DFT results

We ran HSE06-D3(BJ)//r2SCAN+rVV10 on the etch step (*Si)GeCl3 + Cl(g) → *Si• + GeCl4(g) (Cl• breaking the last Ge-Si back bond, from the Ge side; once the site has reacted with 2 Cl2) on Si0.5Ge0.5(100)-(2×1) surface, each dimer atom capped by one Cl (at a site where one Ge atom starts bonded to Cl at 2.17, Cl at 2.18, Cl at 2.19, Si at 2.53 Å, 1.22 nm² cell) (remark: not checked against measurements; includes the strain of a crowded layer; one random arrangement of the alloy; without the halogen atom's spin-orbit coupling) and found that its E_ads before reaction (negative = bound) is -0.29 eV, its net reaction energy including product desorption, relative to the separated reactants is -3.49 eV and its E(adsorbed products) − E(separated reactants) is -3.92 eV. When a Pd substitutional on Al in 2H-aluminum nitride (net spin 1 μB at charge -2 and 0 μB at charge -3) is calculated with HSE06 hybrid DFT, the mass-weighted atomic displacement between the relaxed -2 and -3 charge states is 4.14 amu^½ Å and the ΔR_max between charge states -2 and -3 is 0.35 Å. We ran HSE06 hybrid DFT on C on Si's site next to F on C's site in 4H-SiC [P63mc] (on the hexagonal site of Si and the quasi-cubic site of C, and after taking an electron on the hexagonal site of C and the hexagonal site of Si, net spin 1 μB at charge -2 and 0 μB at charge -3, in a metastable form at charge -3) (remark: one charge is never the lowest (negative U)) and found that its (2−/3−) charge transition level above the VBM is 3.10 eV and its (2−/3−) charge transition level below the CBM is 0.04 eV. We ran transition-state theory on r2SCAN-D4//PBE0-D3(BJ) on the gas-phase reaction Mo(Me-amd)3 + H2 → MoH(Me-amd)2 + HMe-amd (Me-amd: N,N'-dimethylacetamidinato) (remark: not checked against measurements; oxidative addition wasn't searched) and found that its decadic logarithm of the rate per molecule (s⁻¹) at T = 200 °C with 100 Pa of the co-reactant is -12.2, its decadic logarithm of the rate per molecule (s⁻¹) at T = 300 °C with 100 Pa of the co-reactant is -9.4 and its decadic logarithm of the rate per molecule (s⁻¹) at T = 400 °C with 100 Pa of the co-reactant is -7.4. When a defect pair of a Nb substitutional on Hf and a Si substitutional on Hf in m-hafnium oxide (charge -1, C1 symmetry, atom: the defect's Si, with 5 O as neighbours) is calculated with r2SCAN meta-GGA, the largest eigenvalue of the on-site force-constant matrix (all other atoms held fixed) is 30.3 eV/Å², the intermediate principal value of the onsite force-constant tensor Φ_ii (all other atoms clamped) is 25.7 eV/Å² and the minimum principal value of the onsite force-constant tensor Φ_ii (all other atoms clamped) is 19.1 eV/Å². We ran rev-vdW-DF2 on Si3H8(ad) → SiH3SiHSiH3(ad) + H(ad) on Ni/Si-terminated NiSi(111) precovered with CO at 8.6 × 10¹⁴ cm⁻² (1.16 nm² cell) (remark: not checked against measurements; the surface itself rearranges; the layer rearranges into a higher form than its reference, and a lower one may exist) and found that its ΔE_rxn (species adsorbed separately) is 0.28 eV. When the aqueous cleavage of the Si-Si bond of SiF2-Si on an edge of a ten-atom cage cut from silicon and capped with H, as on a (100) face (a cluster model of silicon) by OH⁻ with N(CH3)4⁺ (3 further explicit waters, etchant at 1 mol/L, its parts already together, an alternative to the lowest path found, associative path) is calculated with r2SCAN-D4/SMD//B3LYP-D4 (remark: this method missed its lab check; rough, as a constrained structure stands in for a saddle), the overall free-energy barrier ΔG‡ (25 °C, largest climb from the reactants or any earlier minimum) is 42.3 kJ mol⁻¹. When a Ta substitutional on Hf in ordered Hf0.5Zr0.5O2 [Pc, No. 7] (net spin 0 μB at charge -3 and 1 μB at charge -4) is calculated with DD-r2SCAN (remark: such values missed their lab check), the vertical electron photoionization energy of the defect in charge state -4 is 1.74 eV.